Computed values

- clean Si(111)-2×2 with adatoms, reaction Ga(C2H5)3(g) → Ga(C2H5)2* + C2H5* (dissociative adsorption; Ga(C2H5)2 goes to the Si rest atom and C2H5 to the Si adatom) at an adatom and the nearest rest atom (bare Si and bare Si), 1.54 nm² cell: r²SCAN+rVV10 (remark: this method missed its lab check on barriers) E_a (relative to the adsorbed state) 0.20 eV, transition state energy with respect to the isolated reactants -1.17 eV, energy barrier of the reverse step 1.62 eV
- Zn_2/GaAs(110) (clean surface), lowest form found, unreacted with the surface: rev-vdW-DF2 (remark: the same calculation in r2SCAN+rVV10 missed its lab check) island binding energy per atom with respect to well-separated adatoms (> 0 if bound) -0.05 eV, energy cost of splitting off one atom as an isolated adatom -0.09 eV, formation energy per atom relative to the bulk metal 0.48 eV, E_b = (E_slab + n E_atom − E_cluster/slab)/n 0.63 eV
- beta-trisilicon tetranitride, B(Si)–O(N), on the N site with 3 Si neighbours at a mean 1.74 Å, net spin 1 μB at charge -1 and 0 μB at charge -2, in a metastable form at charge -1: r2SCAN (remark: one charge is never the lowest (negative U); the pair isn't bound at some charges; from an extrapolated curve; such barriers missed their lab check, and real ones can be far lower) classical hole trapping barrier from configuration-coordinate potential energy curves, defect charge -2 before capture 0.76 eV
- hexagonal lanthanum sesquioxide in P-3m1, C(O), net spin 1 μB at charge +3 and 2 μB at charge +2, in a metastable form at charge +3: HSE06 (remark: one charge is never the lowest (negative U); from an extrapolated curve; such barriers missed their lab check, and real ones can be far lower) classical barrier for electron capture at charge state +3 (configuration-coordinate diagram) 1.06 eV
- Aurivillius-phase SrBi₂Ta₂O₉ in Cmc2₁, Ir on the Bi site: r²SCAN with HSE06 band edges (remark: such peaks were too low in GaN) emission maximum assuming radiative hole capture by a center of charge 0 1.27 eV
- gaseous FeF2(CO)2, name: dicarbonyldifluoroiron: G0W0@ωB97X-D3(BJ)//ωB97X-D3(BJ) (remark: not checked against measurements) binding energy of occupied level 13, counted from the highest, with levels of like energy grouped 16.1 eV, binding energy of occupied level 14, counted from the highest, with levels of like energy grouped 16.6 eV, binding energy of occupied level 15, counted from the highest, with levels of like energy grouped 17.0 eV, binding energy of occupied level 16, counted from the highest, with levels of like energy grouped 17.2 eV, binding energy of occupied level 17, counted from the highest, with levels of like energy grouped 18.1 eV, binding energy of occupied level 18, counted from the highest, with levels of like energy grouped 21.0 eV
- reaction Ru(Me-amd)2(CO)2(g) + 1/2 O2(g) → Ru(s) + 2 CH3NC(CH3)NCH2(g) + 2 CO(g) + H2O(g), Me-amd: N,N'-dimethylacetamidinate: ωB97M-V with measured sublimation enthalpies (remark: this method missed its lab check) Δ_rH(298 K) 0.62 eV
- o-hafnium(IV) oxide in Pca21, C(O)–Mg(Hf), charge +1, spin 1/2, on the O site with 3 Hf at a mean 2.10 Å, about C1 symmetry, nucleus: Hf with 6 O at 2.10 to 2.26 Å and 1 C at 2.26 Å, 2.26 Å from the atom with the most spin: PBEsol on HSE06 geometries (remark: the electron may be partly the host's own; the isotropic part lacks core polarization) isotropic component of the ¹⁷⁷Hf hyperfine tensor -5.11 MHz, ¹⁷⁷Hf anisotropic hyperfine parameter b (A∥ = a + 2b) 4.81 MHz
- reaction Al(CH3)2Cl* → Al(CH3)2* + Cl* on Al-terminated RuAl(100) precovered with 2.5 Me-amd per nm², 1.61 nm² cell, Me-amd: N,N'-dimethylacetamidinate: rev-vdW-DF2 (remark: the saddle has no imaginary mode on a rigid slab; the layer rearranges into a higher form than its reference, and a lower one may exist) stretched Al-Cl bond length in the TS geometry (bond breaking) 3.59 Å, net QTAIM charge on the adsorbate in the transition state -0.50 e, ZPE difference between transition state and initial state -0.02 eV
- amorphous ternary oxide containing gallium and zinc in a mole ratio of 1 to 2, 13 non-hydroxyl O atoms (those within 4 Å of the defect) at interstitial H (charge -1; as a hydroxyl; nearest metals Zn at 2.2 Å, Zn at 2.4 Å, Zn at 2.5 Å, Zn at 2.6 Å and Zn at 2.7 Å): r2SCAN (remark: not checked against measurements; a learned potential made the glass; metals trap two of the electrons, and in HSE06 such forms are almost never as stable as charge +1; includes a lasting rearrangement of the glass; without the cell's charged background, about 0.2 eV higher per unit of positive charge) mean O 1s ΔBE (initial state, same atoms, defective minus defect-free) -0.22 eV
- Pd at the fcc Cu Σ7 (321)[-111] symmetric tilt GB, most stable site, one solute atom per 0.96 nm²: r2SCAN nearest Cu neighbor distance of the Pd solute 2.53 Å, QTAIM charge of the Pd solute -0.32 e, Pd solute Voronoi volume 13.8 Å³
- non-crystalline HfO2 layer over a non-crystalline Al2O3 underlayer, O atom (bonded to 3 Al at 1.77 to 1.92 Å; 4.6 Å from the defect's centre; 2.5 Å into the amorphous Al2O3 from the interface) at an O vacancy (charge +2; 0.1 Å into the amorphous Al2O3 from the interface) in a stack: r²SCAN ΔSCF on HSE06 geometries (remark: atoms' shifts narrowly missed their lab check; one small model of the interface; includes a wider rearrangement of the stack; atoms move off their sites; a lower structure may be missing) O 1s binding energy shift with respect to the same atom without the defect 1.17 eV
- α-cristobalite SiO2(101) with 4.9 single silanols per nm², reaction O-SiHMe2* + NH3 → O-SiMe2(NH2)* + H2 (co-reactant's ligand exchange; following O-H* + SiH2Me2 → O-SiHMe2* + H2; the grafted Si is bonded to one O of the surface), 1.63 nm² cell: HSE06-D3(BJ)//r²SCAN+rVV10 with a ωB97M-V cluster correction (remark: not checked against measurements) reactant adsorption energy (negative if bound) -0.68 eV, overall reaction energy ΔE (isolated reactants → isolated products) -0.86 eV, E(adsorbed products before desorption) − E(separated reactants) -0.93 eV, desorption energy of the gaseous byproduct 0.07 eV
- near-interfacial germanium vacancy in a SiO2/Si0.75Ge0.25 heterostructure ((110) orientation, Si0.75Ge0.25 strained to match Si), 6.8 Å into the Si0.75Ge0.25 from interface 1, at a site bonded to 1 Ge + 3 Si: r2SCAN (remark: one site in one model; shallow levels aren't counted; a nearby site is lower; a lower state of another sort isn't counted) stable defect charge at E_F − E_V = 0, with E_V that of Si0.75Ge0.25 0.00 e, favored charge state under n-type-limit conditions, E_F = E_C of Si0.75Ge0.25 -2 e
- Au in Fm-3m, free-standing 0.71 nm thick (111) film, 3 atomic layers, with 6.8 N atoms/nm² adsorbed in an ordered layer on the top face: r2SCAN (remark: this method missed its lab check on elements' work functions; the adsorbed layer is unstable against desorbing as molecules) work function Φ averaged over both faces 5.64 eV
- amorphous Al2O3 on (-201) β-Ga2O3, O atom (bonded to 2 Al at 1.80 to 1.83 Å and 1 Ga at 1.95 Å; 2.6 Å from the defect's centre; 1.2 Å into the amorphous Al2O3 from the interface) at an O vacancy (charge 0; 0.8 Å into the β-Ga2O3 from the interface) in a stack: PBEsol ΔSCF on HSE06 geometries (remark: atoms' shifts narrowly missed their lab check; one small model of the interface; the glass has partly ordered) O 1s binding energy shift with respect to the same atom without the defect 0.26 eV, initial-state contribution to the O 1s core-level shift relative to the same atom without the defect 0.41 eV, contribution of final-state screening to the oxygen 1s XPS shift compared with the same atom without the defect -0.15 eV
- In-Ga-Zn oxide (amorphous, 3:2:1 metal atomic ratio), O atom (bonded to 1 In and 3 Zn; to 1 In and 2 Zn without the defect; 3.93 Å from the defect) at interstitial H (charge -1; as H on metal; nearest metals In at 1.8 Å, Ga at 2.0 Å, Zn at 2.0 Å, Ga at 2.8 Å and Ga at 3.1 Å): r2SCAN (remark: such values missed their lab check; a learned potential made the glass; usually not the lowest form at this charge) ¹⁷O quadrupole coupling constant (C_Q) 2.35 MHz, η (EFG) 0.59
- polar orthorhombic (Pca21) HfO2 with La on 6.25% of the cation sites and Nb on 6.25% of the cation sites, (001) film at -2% biaxial strain, one quasi-random Hf28La2Nb2O64 cell, uniform polarization reversal through the tetragonal structure: HSE06 on r²SCAN+rVV10 geometries calculated VBM–CBM gap (at the transition state) 4.8 eV
- amorphous Ga-Zn oxide (Ga:Zn = 2:1), O atom (bonded to 2 Ga and 1 Zn; 2.66 Å from the defect) at interstitial H (charge -1; as a hydroxyl; nearest metals Ga at 2.4 Å, Ga at 2.6 Å, Ga at 2.8 Å, Ga at 2.9 Å and Ga at 3.1 Å): HSE06 on r²SCAN geometries (remark: such values missed their lab check; a learned potential made the glass; metals trap two of the electrons) ¹⁷O quadrupole coupling constant (C_Q) 5.68 MHz
- 4H-carborundum, Be(Si)–H(i), 4H polytype, charge 0, spin 1/2, on the quasi-cubic site of Si, about C1 symmetry: PBEsol on HSE06 geometries spin population summed over all Be atoms 0.03 electrons, spin population summed over all C atoms 0.89 electrons, spin population summed over all H atoms 0.00 electrons, spin population summed over all Si atoms 0.08 electrons
- In on Mo's site in amorphous Mo2C, mean over sites: r2SCAN (remark: not checked against measurements; a learned potential made the glass) site-substitution energy against elemental bulk In and Mo 1.49 eV
- Mo-site-doped 2H-MoSe2 (P63/mmc) with an atomic ratio Ti/(Mo + Ti) of 4.17% (6.7×10²⁰ cm⁻³), bulk layered crystal, periodic array of neutral dopants, at the undoped r2SCAN+rVV10 lattice, no spin-orbit coupling: r²SCAN on r²SCAN+rVV10 geometries (remark: not checked against measurements; the sampled k-points may miss some valleys) depth of the Fermi level below the VBM (pristine host, same hole density, compensating jellium) 0.399 eV
- an O vacancy with added H near the interface of amorphous SiO2 on amorphous InGaZnO4, 1.5 Å into the amorphous SiO2 from interface 2: HISS (remark: one site in one model; not checked against measurements) E_bind of H (isolated-atom reference, positive = stable against loss of the atom), same charge +1 with and without the atom 3.81 eV
- near-interfacial nitrogen vacancy in the Si3N4/GaN(1-100) system, 1.3 Å into the amorphous Si3N4 from interface 2, at a site bonded to 3 Si: HSE06 (remark: one site in one model; one charge is only metastable; not converged with the cell's size; this method missed its lab check; includes rebonding) 1D configuration coordinate offset ΔQ, charge states +1/-1 5.9 amu^½ Å